Crystal & Case & Method & Remark & Shortest bond from adsorbate C to surface Mo [Å] & Longest C-H bond length within the adsorbate [Å] \\
\hline
one more CH$_3$ adsorbate on a Mo(321) slab preloaded with 7.2 CH$_3$ per nm² & supercell area of 1.11 nm² & rev-vdW-DF2 & the search may have missed a lower arrangement of the layer & 2.32 & 1.11 \\